DFT results

Calculations on double perovskite Ba2EuNbO6 (space group Fm-3m, no. 225) with DFT (r2SCAN) yield a nearest neighbours (Nb–O) of 1.99 Å, a nearest neighbours (Eu–O) of 2.28 Å and a nearest neighbours (Ba–O) of 3.02 Å.
Calculations on Tl2Co(SO4)2·6H2O Tutton salt with r²SCAN+U shifted to the HSE06 gap yield an onset of direct absorption at 1 per μm of 6.05 eV, a computed onset above band gap of 1.01 eV, an onset of direct absorption at 10 per μm of 6.63 eV, a direct absorption at 589 nm of 0.00 per μm and an efficiency of an ideal solar cell 0.5 μm thick by direct absorption of 0.0 %.
Calculations on BaMg30MnO32 (space group P4/mmm) with r²SCAN+U yield a mean Bader charge (Ba) of 1.35 e, a mean Bader charge (Mg) of 1.74 e, a mean Bader charge (Mn) of 1.46 e and a mean Bader charge (O) of -1.72 e.
With DFT (r2SCAN), we obtain for triclinic Ba2Sn8Bi intermetallic (space group P-1, no. 2) a computed band gap of 0.00 eV.
With DFT (r2SCAN), we obtain for cubic Sc2ZnAl intermetallic (space group Fm-3m, no. 225) a mean Bader charge (Sc) of 1.36 e, a mean Bader charge (Zn) of -1.20 e and a mean Bader charge (Al) of -1.53 e.
With r²SCAN+U, we obtain for Ra6PuO8 (space group Fm-3m) a net moment of 0.27 μB/atom.
With DFT (r2SCAN), we obtain for tetragonal Li4SrIn8 intermetallic (space group I4/mmm, no. 139) an energy of formation of -0.36 eV/atom.
Calculations on tetragonal CaPt3P (calcium platinum phosphide) (space group P4mm, no. 99) with DFT (r2SCAN) yield a reflectance (450 nm) of 56 %, a reflectance (550 nm) of 57 %, a reflectance (633 nm) of 63 % and a reflectance (650 nm) of 66 %.